Computed values

formula	symmetry	system	theory	result	lab value
ordered Hf₀.₂₅Zr₀.₇₅S₂	Pmmm, #47	-	r2SCAN	density 4.827 g/cm³; mean distance to the nearest neighbour 2.696 Å; lattice constant a 4.379 Å; lattice constant b 6.247 Å; lattice constant c 8.910 Å; mean distance from the S site to its 4 nearest neighbours 2.705 Å	-
rock-salt HfC	Fm3̄m, #225	-1% uniaxial deformation along [001]	PBE	density 12.61 g/cm³; mean distance to the nearest neighbour 2.305 Å; shortest distance from C to its first shell of neighbours 2.305 Å; longest distance from C to its first shell of neighbours 2.333 Å; mean transverse strain 0.176 %	unstrained HfC (cubic, Fm-3m): density 12.7 g/cm³
In2AsSb	P-4m2	-	r2SCAN	density 5.566 g/cm³; mean distance to the nearest neighbour 2.714 Å; lattice constant a 4.480 Å; lattice constant c 6.337 Å; mean distance from the In site to its 4 nearest neighbours 2.745 Å	-
simple cubic As	-	-	r2SCAN	density 6.239 g/cm³; mean distance to the nearest neighbour 2.712 Å; lattice constant a 2.712 Å; mean distance from the As site to its 6 nearest neighbours 2.712 Å	As (grey, R-3m): density 5.73 g/cm³ (293 K)
NbW₃Ge₂Si₆	Cm, #8	-	PBEsol	density 9.455 g/cm³; mean distance to the nearest neighbour 2.614 Å; lattice constant a 7.994 Å; lattice constant b 4.587 Å; lattice constant c 9.179 Å; β of the conventional cell 90.01 °	-
ordered Ta₀.₅Nb₀.₅WSi₄	Cmmm, #65	100% unlike-species pairs, Cmmm ordering	PBEsol	density 8.613 g/cm³; mean distance to the nearest neighbour 2.640 Å	-
Ca₂NbSnO₆	I4/m, #87	-	r2SCAN	density 5.061 g/cm³; mean distance to the nearest neighbour 2.112 Å; lattice constant a 5.609 Å; lattice constant c 8.087 Å; mean distance from the Ca site to its 8 nearest neighbours 2.629 Å	-
HfVO₄	Pmn2₁, #31	-	PBEsol	density 6.485 g/cm³; mean distance to the nearest neighbour 1.902 Å; lattice constant a 3.899 Å; lattice constant b 3.873 Å; lattice constant c 9.952 Å	-